DFT results

We ran DFT-LDA on substoichiometric polar Pca2_1 Hf0.25Zr0.75O2 with uncompensated oxygen vacancies occupying 1.56% of the O sublattice (stress-free, one Zr24Hf8O63 SQS, homogeneous ferroelectric reversal, oxygen shifting across the cation planes via the Pbcm phase) (remark: the same calculation in r2SCAN+rVV10 missed its lab check; real films switch at far lower fields) and found that its intrinsic E_c from the steepest slope of the path (forward) is 14.6 MV/cm and its intrinsic switching field from the maximum slope of the energy path, backward is 14.4 MV/cm.
When the gas-phase reaction GeCl3(OMe) → GeCl3 + OMe is calculated with CCSD(T)//PBE0-D3(BJ) (remark: not checked against measurements), the bond dissociation enthalpy at 298 K is 370.3 kJ/mol.